r2SCAN+rVV10 run on shorted MIM structure with cobalt-terminated CoAl(001) plates and a (001)-oriented P4mm PbTiO₃ insulator, 17-cation-layer film, TiO₂ termination, CsCl-structured CoAl strained to the film lattice, abrupt monodomain model, polarization pointing from the first layer to the last (remark: not checked against measurements) finished: local density of states at the Fermi energy in cation plane 1 = 0.12 per eV per cation, local density of states at the Fermi energy in cation plane 2 = 0.016 per eV per cation, local density of states at the Fermi energy in cation plane 3 = 0.0061 per eV per cation, local density of states at the Fermi energy in cation plane 4 = 0.00045 per eV per cation, local density of states at the Fermi energy in cation plane 5 = 0.00018 per eV per cation, local density of states at the Fermi energy in cation plane 6 = 1.3e-05 per eV per cation